Zn7S2Te5 in R3m
functional: DFT-HSE06
lattice constant a: 4.209 Å
lattice constant c: 72.11 Å